Q: What does PBEsol on HSE06 geometries give for an interstitial H atom neighboring Zr on the Hf site in monoclinic hafnium(IV) oxide [No. 14] (charge 0, spin 1/2, about C1 symmetry, nucleus: Hf with 7 O at 2.04 to 2.26 Å, 5.67 Å from the atom with the most spin) (remark: hardly checked against measurements for such a metal; this charge is never the stable one; the isotropic part lacks core polarization)?
A: The isotropic component of the ¹⁷⁷Hf hyperfine tensor is 11.1 MHz and the ¹⁷⁷Hf anisotropic hyperfine parameter b (A∥ = a + 2b) is -0.32 MHz.